{"formula": "La2Ni3", "sg": "Cmce", "case": "r2SCAN structure, axes a < c < b", "xc": "r2SCAN", "Sharvin conductance per unit area through the (001) plane [×10¹⁵ S/m²]": 0.468, "Sharvin conductance per unit area through the (100) plane [×10¹⁵ S/m²]": 0.464, "Sharvin conductance per unit area through the (010) plane [×10¹⁵ S/m²]": 0.432, "Sharvin conductance per unit area through the (110) plane [×10¹⁵ S/m²]": 0.469, "Sharvin conductance per unit area through the (101) plane [×10¹⁵ S/m²]": 0.462, "Sharvin conductance per unit area through the (011) plane [×10¹⁵ S/m²]": 0.453}
{"formula": "FeB-type HfSi", "sg": "Pnma", "case": "r2SCAN-optimized geometry with lattice parameters b < c < a", "xc": "HSE06", "Sharvin conductance per unit area through the (111) plane [×10¹⁵ S/m²]": 0.232}
{"formula": "intermetallic CaPdSn2", "sg": "Cmcm", "case": "r²SCAN meta-GGA geometry, axes labelled b, c, a from longest to shortest", "xc": "r2SCAN", "Sharvin conductance per unit area through the (111) plane [×10¹⁵ S/m²]": 0.416}
{"formula": "body-centered cubic Mo", "xc": "r2SCAN with spin–orbit coupling", "remark": "not checked against measurements", "Sharvin conductance per unit area through the (001) plane [×10¹⁵ S/m²]": 1.22, "Sharvin conductance per unit area through the (110) plane [×10¹⁵ S/m²]": 1.14, "Sharvin conductance per unit area through the (111) plane [×10¹⁵ S/m²]": 1.19, "⟨G/A⟩ in the ballistic limit, averaged over all plane normals [×10¹⁵ S/m²]": 1.19}